We ran r2SCAN on Ca2Ir4ZnSi3 (P-4m2) and found that its V/N is 16.9 Å³ per atom.
We ran rVV10 on C4Cl3CoO4Ge (R3) and found that its bulk modulus B is 11 GPa.
When CuCd2AlTe4 (I-42m) is calculated with PBEsol, the bulk modulus B is 48 GPa.
When Mg4Rh2IrAu (R-3m) is calculated with r2SCAN, the V/N is 15.2 Å³ per atom.